## triclinic C24H20FeN10O2 (P-1)
r²SCAN+rVV10 results
m*h (10° off [111]): 36 m₀

## hexagonal AcHTe (P-6m2)
r²SCAN+rVV10 results
basal-plane hole effective mass: 1.2 m₀
c-axis hole mass mh,c: 1.3 m₀

## triclinic C12H17N3O3 (P-1)
r²SCAN+rVV10 results
mh* (11° from a): 12 m₀
mh* (9° from b): 39 m₀

## monoclinic BN2S2OF7 (P2_1/m)
r²SCAN+rVV10 results
m*h (3° off [101]): 11 m₀
m*h,b: 14 m₀

## Na6Cu9(PO4)8 (P-1)
r²SCAN results
mh* (7° from b): 1.9 m₀
m*h (27° off [10−1]): 7.1 m₀
hole eff. mass (13° from bc-plane normal): 13 m₀

## AgScP2O7 (P21/c)
r²SCAN results
hole mass 14° off the c-axis: 19 m₀
m*h,b: 29 m₀
hole eff. mass (14° from bc-plane normal): 49 m₀

## orthorhombic SnBa6Ge2 (Immm)
r²SCAN results
c-axis hole mass mh,c: 0.31 m₀
m*h,b: 0.75 m₀
hole effective mass along a: 20 m₀

## YAgBr4 (C2/m)
r²SCAN+rVV10 results
m*h,b: 0.58 m₀
m*h (4° off [10−1]): 2.0 m₀
hole effective mass at 23 degrees from the direction perpendicular to the ab plane: 5.0 m₀

## hexagonal ReK2O3 (P6_3/mcm)
r²SCAN results
basal-plane hole effective mass: 8.0 m₀
c-axis hole mass mh,c: 9.7 m₀

## orthorhombic NaRb2GeBr5 (Cmc2_1)
r²SCAN+rVV10 results
hole effective mass along a: 0.50 m₀
c-axis hole mass mh,c: 0.78 m₀

## monoclinic Pb10O13B3I3 (Cc)
r²SCAN results
m*h,b: 3.6 m₀
hole effective mass along a: 8.0 m₀
out-of-plane hole effective mass (⊥ ab): 47 m₀

## monoclinic C10H21NO3 (P2_1)
r²SCAN+rVV10 results
m*h,b: 43 m₀
m*h (10° off [101]): 48 m₀